formula & system & theory & remark & result \\
\hline
tetragonal SrTiO$_{3}$ & Os replacing Ti (OsTi), charge +2, spin 1, about C1 symmetry, nucleus: O with 1 Os at 1.96 Å, 1 Ti at 1.98 Å and 2 Sr at 2.74 to 2.75 Å, 1.96 Å from the atom with the most spin & r2SCAN on HSE06 geometries & some of the distortion may be the host's own; in a test radical the isotropic part was over 25% off the all-electron value & ¹⁷O A$_{iso}$ -5.23 MHz; anisotropic ¹⁷O hyperfine coupling constant b (A∥ = a + 2b) 3.95 MHz \\
B3 (zinc blende) Al$_{0.67}$Sc$_{0.33}$N substitutionally doped with 2.08 cation% Si and 2.08 anion% C & stress-free, one quasi-random Al31Sc16SiCN47 cell & PBEsol & not checked against measurements & cell length a 4.532 Å \\
a-InGaZnO$_{4}$ cooled at a rate of 3 × 10¹² K/s & In atom (bonded to 5 O; 3.56 Å from the defect) at an O vacancy (charge +2; the missing O was bonded to 2 In and 1 Ga; nearest metals In at 2.0 Å, Ga at 2.1 Å, Ga at 2.5 Å, In at 2.7 Å and Ga at 3.3 Å) & r2SCAN & not checked against measurements; a learned potential made the glass; without the cell's charged background, about 0.2 eV higher per unit of positive charge; with the core hole its sign may differ & initial-state In 1s core-level binding energy shift relative to the In average in the defect-free film 0.17 eV; initial-state In 1s core-level binding energy shift relative to the same atom in the defect-free structure 0.20 eV \\
inward hopping of O at the Al termination of NiAl(100) & the most weakly bound atom of an adsorbed layer of 4.5 O atoms/nm² (3 per cell), with the others left on the surface, from its most stable site on the surface to that up to 2.15 Å deep & rev-vdW-DF2 & not checked against measurements; the layer reconstructs the surface, and other reconstructions may be lower; the saddle leads to a state with a displaced host atom & pre-exp. factor (300 °C) 7.1e+12 s⁻¹ \\
substitutional F on the O site in amorphous Ga-Zn-O (Ga:Zn = 2:1) & mean over 6 sites with 3 Ga around the replaced O & HSE06 & a learned potential made the glass; not checked against measurements & charge-state transition level (+/-) under the CBM -0.08 eV \\
baddeleyite-type HfO$_{2}$ & Nb-Sc pair (NbHf–ScHf), charge -1, spin 1/2, about C1 symmetry, nucleus: O with 1 Nb at 2.04 Å and 2 Hf at 2.04 to 2.14 Å, 2.04 Å from the atom with the most spin & PBEsol on HSE06 geometries & - & ¹⁷O A$_{iso}$ 3.45 MHz; anisotropic ¹⁷O hyperfine coupling constant b (A∥ = a + 2b) -3.43 MHz; ¹⁷O C$_{Q}$ -1.28 MHz; local spin population from Voronoi analysis 0.032 electrons \\
GaN & As-H pair (As$_{\mathrm{N}}$–H$_{\mathrm{i}}$), charge 0, spin 1/2, about Cs symmetry, nucleus: H with 1 N at 1.06 Å and 1 Ga at 1.82 Å, part of the defect, 1.82 Å from the atom with the most spin & r2SCAN on HSE06 geometries & this charge is never the stable one & isotropic ¹H HFCC a$_{iso}$ -40.7 MHz; ¹H anisotropic hyperfine constant b (A∥ = a + 2b) 39.0 MHz; local spin population from Voronoi analysis 0.219 electrons \\
Mg on Ru's site in amorphous Ru72B28 & mean over sites & PBEsol on r2SCAN geometries & the same calculation in r2SCAN missed its lab check; a learned potential made the glass; some hops differ from the host atom's; only 1 site gave a value; sites were chosen for an easy hop of the host's atom & excess activation energy of vacancy-mediated hopping over Ru's own (hop barrier difference less vacancy binding) -1.72 eV \\
amorphous SiO$_{2}$ with a surface OH density of 4.1 nm⁻² & band of the O-H stretch of OH bonded to Si (2 modes per cell) at the reacting site after the step O-H* + O-Ru(C5H5)* → (O)2Ru* + CpH (earlier: RuCp2 binds at O-H and loses Cp as CpH), 1.5 nm² cell & r2SCAN+rVV10 & not checked against measurements; one small patch, and a learned potential made the glass; the product may have lower forms & IR intensity per cell from the dynamic dipole normal to the surface 37 km/mol \\
p(2×2) asymmetric-dimer phase of bare Ge(100) & band of the skeletal bend at Ge bonded to three Ge and N (mixed with the motion of the slab's own bonds; torsion of CH3 bonded to N; one mode per cell) at the reacting site after the step SiMe3(NMe2) → SiMe3* + NMe2*, 1.3 nm² cell & r2SCAN+rVV10 & the product may have lower forms & vibrational frequency in the harmonic approximation 308 cm⁻¹; harmonic wavenumber with deuterium substituted for hydrogen 283 cm⁻¹ \\
hydroxyl-terminated α-Al$_{2}$O$_{3}$(0001) (15.3 μ-OH/nm²) & band of the C-C stretch of CH bonded to two C and Hf (mixed with the bend of CH bonded to two C and Hf; C-C stretch of CH3 bonded to C; the 4th highest in wavenumber of 4 such; one mode per cell) at the reacting site after the step O-H* + Hf(MeCp)2Me(OMe) → O-Hf(MeCp)2(OMe)* + CH4, 1.4 nm² cell & PBEsol & not checked against measurements; the product may have lower forms & IR intensity per cell from the dynamic dipole normal to the surface 0.1 km/mol \\
amorphous In-Ga-Zn oxide (In:Ga:Zn = 1:3:6) & O atom (neighbours Zn at 1.88 Å (which has 3 O), Ga at 1.94 Å (4 O), Zn at 2.04 Å (4 O), Zn at 2.22 Å (4 O); 2.75 Å from the defect) at an O vacancy (charge +2; the missing O was bonded to 4 Zn; nearest metals Zn at 2.1 Å, Zn at 2.6 Å, Zn at 2.8 Å, Zn at 2.9 Å and Ga at 3.5 Å) & LAK with a full core hole on r2SCAN geometries & such values missed their lab check; a learned potential made the glass & O K-edge XAS onset shift vs. the same atom in the defect-free structure -0.06 eV; O K-edge XANES centroid shift (same atom, with defect minus without) -0.24 eV \\